Compound; System; Method; Remark; ⁶⁷Zn C_Q [MHz]
amorphous form of InGaZnO4; "Zn atom (bonded to 4 O; 3.65 Å from the defect) at interstitial H (charge -1; as H on metal; nearest metals In at 1.7 Å, Ga at 2.4 Å, In at 2.6 Å, In at 3.1 Å and In at 3.2 Å)"; HSE06 on r2SCAN geometries; "such values missed their lab check; a learned potential made the glass; usually not the lowest form at this charge"; 20.2